Simulation summary

| formula | case | functional | remark | result |
|---|---|---|---|---|
| O-vacancy complex with 2 N in place of 2 neighboring O, near the interface between amorphous HfO<sub>2</sub> and the amorphous InGa<sub>3</sub>Zn<sub>2</sub>O<sub>8</sub> beneath it | at a depth of 0.2 Å in amorphous HfO<sub>2</sub> from interface 1 | hybrid DFT (HSE06) | one site in one model; one charge is only metastable; the glass itself may hold the carrier; includes a wider rearrangement of the stack; this method missed its lab check | +2/+1 trap level above the valence band edge of amorphous InGa<sub>3</sub>Zn<sub>2</sub>O<sub>8</sub> 3.44 eV |
| pristine iridium (111) substrate | Hf atom (bonded to 4 Cl, and to 2 Ir of the surface) of intact adsorbed HfCl4, adsorbate coverage of 0.98 per nm² | RPBE ΔSCF on r2SCAN+rVV10 geometries | its lab check passed, but had no case like this; its calibration, in a metal, may not carry over; less sure for a transition metal in a compound | Hf 4f7/2 XPS peak position on a Fermi-referenced binding-energy scale calibrated with one measured line 15.54 eV |
| short-circuited SrRuO<sub>3</sub>/PbTiO<sub>3</sub>/SrRuO<sub>3</sub> (001) capacitor with a tetragonal P4mm film and RuO<sub>2</sub>-terminated electrodes | 25-cation-layer film, PbO termination, SrRuO<sub>3</sub> (cubic perovskite) strained to the film lattice, abrupt monodomain model | LDA on r2SCAN+rVV10 geometries | the same calculation in r2SCAN+rVV10 missed its lab check; carriers spilled into the film in r2SCAN+rVV10, so barriers and fields reflect a pinned band edge, not the interface; includes any change in the interface's bonding | n-type Schottky barrier for P away from the electrode relative to P toward it 1.16 eV |
| gas-phase dissociative electron attachment e⁻ + Si(OH)(OEt) → Si(OEt) + OH⁻ | - | ωB97M-V//ωB97X-D3(BJ) | not checked against measurements | minimum energy thermochemically required for the reaction at 0 K 3.67 eV |